DFT results

Compound; Symmetry; Functional; Computed VBM–CBM gap [eV]
Rb₃LiU₂Te₆; C2/m; HSE06 hybrid DFT; 1.92